{"compound": "Y8CSe3S4", "space_group": "R-3m", "system": "neutral C-on-S antisite (site 2 of 2), 32-atom cell, from the pure elements", "method": "r²SCAN+SOC", "remark": "doubtful: it includes the strain energy of another functional's geometry", "energy of formation [eV]": 2.5}
{"compound": "Cs2CdNiF6", "space_group": "Fm-3m", "system": "neutral F interstitial, 30-atom cell, from the pure elements", "method": "DFT (PBEsol)", "remark": "not the ground state", "energy of formation [eV]": 0.4}
{"compound": "CaY3Ag4", "space_group": "P4/mmm", "system": "neutral Y interstitial, 32-atom cell, from the pure elements", "method": "DFT (PBEsol)", "energy of formation [eV]": 3.1}
{"compound": "IrCuAl6", "space_group": "P4/mmm", "system": "neutral Al-site vacancy (next to 8 Al and 4 Cu), 32-atom cell, from the pure elements", "method": "PET-OMat-S (machine-learned potential)", "energy of formation [eV]": 0.5}
{"compound": "KGa", "space_group": "Pnma", "system": "neutral He interstitial, 32-atom cell, Ga-rich", "method": "HSE06 hybrid DFT", "remark": "doubtful: it includes the strain energy of another functional's geometry", "energy of formation [eV]": 0.3}
{"compound": "TiMo2NbC4", "space_group": "P-1", "system": "neutral C-site vacancy (next to 3 Mo, 2 Nb and 1 Ti), 32-atom cell, from the pure elements", "method": "DFT (PBEsol)", "energy of formation [eV]": -0.5}
{"compound": "Y5SiSe5", "space_group": "P-1", "system": "neutral Y-site vacancy (site 2 of 3), 33-atom cell, from the pure elements", "method": "HSE06 hybrid DFT", "remark": "doubtful: it includes the strain energy of another functional's geometry", "energy of formation [eV]": 3.5}
{"compound": "In7P4As2Sb", "space_group": "Cm", "system": "neutral In-site vacancy (site 6 of 7), 42-atom cell, from the pure elements", "method": "DFT (PBEsol)", "energy of formation [eV]": 3.8}
{"compound": "HfTi3C2Si2", "space_group": "Pm", "system": "neutral Ti-site vacancy (site 3 of 3), 32-atom cell, from the pure elements", "method": "DFT (PBEsol)", "energy of formation [eV]": 4.6}
{"compound": "YZr2Ni9", "space_group": "P4/mmm", "system": "neutral Y-site vacancy, 48-atom cell, from the pure elements", "method": "DFT (PBEsol)", "energy of formation [eV]": 4.0}
{"compound": "ZrNb3N4", "space_group": "P-6m2", "system": "neutral Nb-site vacancy (site 1 of 2), 32-atom cell, from the pure elements", "method": "DFT (PBEsol)", "energy of formation [eV]": 3.3}
{"compound": "Rb2ZnGe", "space_group": "Cmcm", "system": "neutral Rb interstitial, 32-atom cell, from the pure elements", "method": "DFT (PBEsol)", "energy of formation [eV]": 1.8}